Calculated properties

amorphous phase of InGaZnO4 (3 K/ps quench), In atom (neighbours O at 2.10, 2.16, 2.19, 2.25, 2.25 and 2.43 Å; nearest metal In at 3.10 Å; 2.49 Å from the defect) at interstitial H (charge 0; as H on metal; nearest metals Zn at 1.8 Å, Zn at 1.9 Å, In at 2.5 Å, Ga at 2.8 Å and Zn at 3.4 Å)
functional: HSE06 on r2SCAN geometries
remark: a learned potential made the glass; the structure isn't a minimum in HSE06; this method's Ga and In couplings were 30 to 70% too small in two measured radicals; the isotropic part lacks core polarization; this form is never the stable one in HSE06
isotropic ¹¹⁵In HFCC: -96.1 MHz
smallest-magnitude principal value of the ¹¹⁵In hyperfine tensor: -94.5 MHz
middle eigenvalue of the In-115 hyperfine matrix (ordered by magnitude): -95.1 MHz
largest-magnitude eigenvalue of the In-115 hyperfine matrix: -98.8 MHz

a rearranged form of amorphous SiO2 with free OH, after adsorbing 0.7 HCl per nm², 1.45 nm² cell
functional: r2SCAN+rVV10
remark: a rebuilt layer, which a real surface needn't reach; from a provisional projection; one patch of a glass that a learned potential made
mean ICOHP in the starting surface of the oxygen–silicon back bonds that remain intact, surface O subsequently bonded to 1 added H: -8.16 eV
⟨ICOHP⟩ of intact O–Si backbonds, after modification, surface O with 1 added H: -8.86 eV

breakdown of Co(CH2CHCH2)(CO) already adsorbed on Al/Co-terminated CoAl(110) into Co(CH2CHCH2)* and CO*
functional: RPBE//rev-vdW-DF2
remark: this method puts whole depositions too far uphill; the program warned about an electronic state
energy change of the surface reaction, each species adsorbed on its own: -1.04 eV

the reaction CH3CHCHC* → CH2CHCHC* + H* on Si-terminated CoSi2(111)
functional: rev-vdW-DF2
stretched C-H bond length in the TS geometry (bond breaking): 1.62 angstrom
TS imaginary mode frequency with a frozen slab (absolute value): 922 cm^-1
transition-state net Bader charge of the adsorbate: -0.99 e
zero-point energy correction to the forward activation energy: -0.18 eV

diamond cubic silicon, substitutional Sn impurity adjacent to an interstitial H atom, -1 charge state, C_3v configuration
functional: r2SCAN
d(H–Si) at the defect (64-atom host supercell, 1 k-point): 1.612 angstrom
net spin magnetic moment: 0 Bohr magnetons

second saddle point on the path by which water, aided by NH3, cleaves the Si–N bond of the silicon nitride model compound Si(NHSiH3)3-NH2 in aqueous solution, 3 further explicit waters, etchant at 1 mol/L, associative path; at this point: H transfer
functional: B3LYP-D4/C-PCM
Si–N distance to the leaving group: 1.822 angstrom
absolute value of the imaginary frequency: 1094 cm^-1

[CrCl2(H2O)4]⁺ cation in water, octahedral, spin multiplicity 4
functional: B3LYP-D4/C-PCM with no outer waters
O–H bond length for the most positively charged H: 0.974 angstrom
vibrational ZPE: 270.8 kJ/mol
coordination number of the Cr center: 6

dysprosium-doped TiO2 anatase (2 Dy in place of titanium and 1 vacant oxygen site in 12 formula units), stress-free P1 cell, most stable atomic arrangement found, axes from the ideal anatase lattice (a ≤ b), evaluated for a single domain at 0 K with strain clamped
functional: r2SCAN+rVV10 with PBEsol's Born charges and ε∞
remark: this method missed its lab check; the anatase cell is partly reconstructed
ΔD/(ε_0 ΔE) along b between E = ±1 MV/cm: 31.2
electric-field-induced polarisation at 1 MV/cm along the stiffer of +b and −b: 2.65 μC cm⁻²
stored energy density U under an electric field of 1 MV/cm in the less polarizable sense along b: 1.31 J/cm³
induced polarization along b at 1 MV/cm for the field polarity with the larger response: 2.70 μC cm⁻²
energy-storage density W at E = 1 MV/cm (E ∥ b, softer polarity): 1.34 J/cm³